gaseous Fe(CO)3(CNMe), name: tricarbonyl(methyl isocyanide)iron
functional: binary-encounter-Bethe (BEB) theory on G0W0 levels//ωB97X-D3(BJ)
remark: not checked against measurements; a ground state's spin is unsure
ionization rate constant Kiz for Maxwellian electrons at Te = 2 eV: 9.5e-16 m³/s
ionization rate constant Kiz for Maxwellian electrons at Te = 3 eV: 5.1e-15 m³/s
ionization rate constant Kiz for Maxwellian electrons at Te = 5 eV: 2.7e-14 m³/s
ionization rate constant Kiz for Maxwellian electrons at Te = 10 eV: 1.3e-13 m³/s